{"compound": "wurtzite aluminium nitride", "system": "B_{Al}-C_{N} associate, charge +2, spin 1/2, about Cs symmetry, nucleus: N with 4 Al at 1.86 to 1.93 Å, 3.32 Å from the atom with the most spin, mean of 2 alike", "method": "DD-PBE0 on HSE06 geometries", "remark": "the sign means little, as η is near 1", "quadrupole coupling eQVzz/h of ¹⁴N [MHz]": 0.47}
{"compound": "wurtzite GaN", "space_group": "P63mc", "system": "Li on Ga's site next to interstitial H, charge +1, spin 1, about Cs symmetry, nucleus: N with 4 Ga at 1.94 to 1.96 Å, 3.0 Å from the atom with the most spin, mean of 2 alike", "method": "r2SCAN on HSE06 geometries", "quadrupole coupling eQVzz/h of ¹⁴N [MHz]": 0.37, "net spin on the atom (in its Voronoi cell) [electrons]": 0.068}